LaF3(0001), ligand transfer F* + B(NMe2)3 → NMe2* + BF(NMe2)2, which hands NMe2 to a top La atom (originally bonded to 9 F), 1.33 nm² cell; HSE06-D3(BJ)//r2SCAN+rVV10 (remark: not checked against measurements; other bonds change too); energy of the separated products relative to the separated reactants 1.10 eV; reaction energy to the adsorbed products, referenced to the separated reactants, excluding desorption 0.55 eV; product desorption energy 0.55 eV